## Ni4InSb (space group P-6m2), (11-20) surface, 4.3 Å film
LDA results
work function: 4.69 eV

## rhombohedral Ga4InP3As2 (11-20) surface (space group R3m), 4.0 Å thick layer
rev-vdW-DF2 results
conduction band minimum below the vacuum level: 3.73 eV

## tetragonal Mg4P2Se (space group P4/mmm), Te substituting for Se (TeSe), on 1 of 4 sublattice sites
SevenNet-l3i5 (machine-learned potential) results
substitutional energy: 1.35 eV

## trigonal Si2CGe (space group P3m1)
r2SCAN results
DOS within ~0.2 eV of EF: 0.222 states/eV per atom
Fermi velocity averaged over the Fermi surface: 5.474 10⁵ m/s